{"compound": "Sc5CO5(100) slab", "space_group": "C2/m", "system": "14.2 Å thick film", "method": "r2SCAN", "work function Φ [eV]": 2.0}
{"compound": "Ti5V3Al2N6", "space_group": "P3m1", "method": "PET-OMat-S (machine-learned potential)", "bulk elastic modulus [GPa]": 201}
{"compound": "RbNa2H3(010) slab", "space_group": "Immm", "system": "9.5 Å thick film", "method": "PBEsol", "electron affinity [eV]": 0.9}
{"compound": "Au2Ag2SnBi", "space_group": "I4mm", "system": "neutral Sn-on-Bi antisite, 30-atom cell, from the pure elements", "method": "r²SCAN+SOC", "remark": "doubtful: it includes the strain energy of another functional's geometry", "energy of formation [eV]": -0.4}
{"compound": "CaPd3Al2", "space_group": "P6/mmm", "method": "PBEsol", "elastic stiffness coefficient c44 [GPa]": 58.26, "Voigt-Reuss-Hill Poisson ratio ν_VRH": 0.282, "isotropic aggregate VP [km/s]": 5.494, "polycrystalline transverse sound velocity [km/s]": 3.025, "elastic-constant Debye temperature TD [K]": 387.0}
{"compound": "Pd2Ga2Al(11-20) slab", "space_group": "P-3m1", "system": "8.4 Å thick film", "method": "optPBE-vdW", "work function Φ [eV]": 4.8}
{"compound": "HfPdAs(10-10) slab", "space_group": "P-62m", "system": "11.5 Å thick film", "method": "r²SCAN+SOC", "remark": "doubtful: it includes the strain energy of another functional's geometry", "surface formation energy [J/m^2]": 1.6}
{"compound": "Pb2STe", "space_group": "R-3m", "system": "neutral Pb-on-Te antisite, 32-atom cell", "method": "LAK", "calculated E_LUMO − E_HOMO [eV]": 0.000}
{"compound": "Fe2Rh3Cu(10-10) slab", "space_group": "P-3m1", "system": "10.8 Å thick film", "method": "PBEsol", "remark": "doubtful: the cell's symmetry or starting geometry may have kept it from a lower structure", "geometric slab thickness excluding atomic radii [angstrom]": 9.519}
{"compound": "TiNi2Al5", "space_group": "I4/mmm", "system": "(100) surface, 3.9 Å film", "method": "PBEsol", "work function Φ [eV]": 4.4}
{"compound": "CoAg2Cu3(11-20) slab", "space_group": "P-3m1", "system": "8.0 Å thick film", "method": "r2SCAN", "net magnetization [μB/atom]": 0.3}
{"compound": "K2NiBr5", "space_group": "I4mm", "method": "PBEsol+DMFT", "maximum PM-phase persistent d-shell moment [Bohr magnetons]": 1.039, "largest instantaneous d-shell moment m_inst [Bohr magnetons]": 1.403}
{"compound": "Sn2Si7C3", "space_group": "Cm", "method": "HSE06", "remark": "doubtful: it includes the strain energy of another functional's geometry", "formation energy from the elements [eV per atom]": 0.5}
{"compound": "Sc6Zr2O", "space_group": "C2/m", "method": "HSE06", "calculated band-gap energy [eV]": 0.0}
{"compound": "LiH3SO", "space_group": "C2/m", "method": "HSE06+BSE", "binding energy Eb of the lowest-energy direct exciton [eV]": 0.971, "first bright exciton energy EX [eV]": 4.897, "RI at 589 nm (incl. excitons)": 1.861}
{"compound": "SnGe2SiSe8", "space_group": "P2", "system": "Sb incorporated on the Se sublattice (next to 1 Si and 1 Sn), sublattice concentration 1/16", "method": "GW (G₀W₀@r²SCAN)", "calculated largest Eg near the Fermi energy [eV]": 1.229, "calculated E_LUMO − E_HOMO [eV]": 1.229}